{"compound": "CrRu5", "space_group": "Cm", "system": "(010) surface, 5.3 Å film", "method": "DFT-r2SCAN", "surface energy [J m-2]": 3.37}
{"compound": "(10-10)-oriented Y3Sb2S surface", "space_group": "P-3m1", "system": "3.6 Å thick layer", "method": "DFT-HSE06", "mean density of states in a window of roughly ±0.2 eV centred on EF [states/eV per atom]": 0.596}
{"compound": "VPd2NiGe2", "space_group": "P-4m2", "system": "neutral antisite Pd on the vanadium sublattice (Pd_V), 24-atom host supercell, chemical potentials taken from the elemental phases", "method": "DFT-r2SCAN", "E_f [eV]": -1.01}
{"compound": "W3Pd", "space_group": "Pm-3n", "method": "DFT-PBEsol", "highest zone-center phonon frequency of the computed cell [cm⁻¹]": 250.3, "Poisson's ratio (Voigt–Reuss–Hill average)": 0.344, "longitudinal acoustic velocity (polycrystalline average) [km/s]": 4.975, "vt (polycrystal) [km/s]": 2.424, "Debye characteristic temperature from elastic data [K]": 325.9}
{"compound": "(11-20)-oriented KPF6 surface", "space_group": "R-3", "system": "7.3 Å thick layer", "method": "DFT-PBEsol", "valence band maximum below the vacuum level [eV]": 9.22}
{"compound": "(110)-oriented Al2GeSe surface", "space_group": "I-42d", "system": "10.1 Å thick layer", "method": "DFT-PBEsol", "valence band maximum below the vacuum level [eV]": 4.99}
{"compound": "(11-20)-oriented NiCuSn6 surface", "space_group": "R-3", "system": "9.3 Å thick layer", "method": "SevenNet-0 (machine-learned potential)", "surface energy [J m-2]": 0.51}
{"compound": "CrMnSe4", "space_group": "P2/m", "system": "sheet, 2 layers", "method": "optB86b-vdW", "work function [eV]": 5.63}